Computed values

[r2SCAN] Ga7Ge5 (space group Cm): density of states within about 0.4 eV of the Fermi level = 0.416 states/eV per atom
[PBEsol] ordered Ge2.5Si1.5C3 (space group Cm): density of states within about 0.4 eV of the Fermi level = 0.107 states/eV per atom